## NaSbO3/PbTiO3 on NdGaO3(001)
a dielectric-dependent hybrid + spin-orbit coupling results
valence-band offset (NaSbO3 minus PbTiO3): -2.19 eV
theoretical E_g(NaSbO3): 3.60 eV
theoretical E_g(PbTiO3): 2.31 eV

## GaSrGeN3 (space group P2_1)
HSE06 results
theoretical minimum direct band gap: 3.70 eV
theoretical E_g (with SOC): 3.68 eV

## Ir6ZrEr (space group P4/mmm)
r²SCAN results
atomic volume: 15.8 Å3/atom

## ScF3(110)/Bi2O2Se(103) interface
r²SCAN+rVV10 with HSE06 band edges results
valence-band offset (ScF3 minus Bi2O2Se): -5.37 eV
conduction-band offset (ScF3 minus Bi2O2Se): 2.48 eV

## ZnMg2SeS2 (space group Cmc2_1)
r²SCAN results
ρ: 3.13 g/cm^3
decomposition energy (negative if stable): 36 meV atom⁻¹
cohesive energy E_c: 3.59 eV per atom

## Ni(111) deposited on lithium niobate-structured LiTaO3(10−10)
r²SCAN+rVV10 with HSE06 band edges results
electron barrier height: 1.57 eV

## Fm-3m SrS(100) on I-42d ZnSnAs2(110), fit 2
r²SCAN+rVV10 results
work per unit area to separate the interface into two free surfaces: 0.362 J m-2
shortest film–substrate distance: 2.57 Å
interfacial dipole: -1.03 eV

## Ca2GeO4(100)/Ca2SiO4(100) interface
r²SCAN+rVV10 results
work per unit area to separate the interface into two free surfaces: 2.38 J m-2
shortest film–substrate distance: 2.39 Å
interfacial dipole: -0.130 eV

## junction between Pb0.5Ca0.5TiO3 and NaSbO3 grown on LSAT(001)
a dielectric-dependent hybrid + spin-orbit coupling results
valence-band offset (Pb0.5Ca0.5TiO3 minus NaSbO3): 2.44 eV
theoretical E_g(Pb0.5Ca0.5TiO3): 2.20 eV
theoretical E_g(NaSbO3): 3.63 eV

## Fm-3m NaF(100) on Pnma Sr3GeO(010)
r²SCAN+rVV10 with HSE06 band edges results
valence-band offset (NaF minus Sr3GeO): -6.78 eV
conduction-band offset (NaF minus Sr3GeO): 1.40 eV

## monolayer PtS2 stacked on monolayer W0.75Mo0.25S2
r²SCAN+rVV10 results
areal binding energy: 16.1 meV Å⁻²
interlayer spacing: 3.41 Å
interfacial dipole: 0.0182 eV

## Cu(100)/Sr3V2O8(01-15) interface
r²SCAN+rVV10 results
shortest film–substrate distance: 2.00 Å
interfacial dipole: 1.22 eV

## F-43m ZnSe(100) on P42/nmc Zn3P2(001)
r²SCAN+rVV10 with HSE06 band edges results
valence-band offset (ZnSe minus Zn3P2): -0.695 eV
conduction-band offset (ZnSe minus Zn3P2): 0.475 eV

## BaF2(111)/CeO2(111) interface
r²SCAN+rVV10 results
work per unit area to separate the interface into two free surfaces: 0.513 J m-2
shortest film–substrate distance: 2.28 Å
interfacial dipole: -0.766 eV

## MnZnO2 (space group Pmc2_1)
HSE06 results
theoretical E_g: 2.12 eV

## Fm-3m ScS(100) on Cmc21 Y3GaO6(110)
r²SCAN+rVV10 results
remark: this method failed a lab check: work of separation
work per unit area to separate the interface into two free surfaces: 1.02 J m-2